{"compound": "I4/mcm BaTe2(101) on P2/c GdTaO4(001)", "method": "r2SCAN+rVV10", "ideal work of separation [J/m2]": 0.90, "shortest interatomic distance across the interface [Å]": 2.63, "interface dipole potential step ΔV [eV]": -0.25}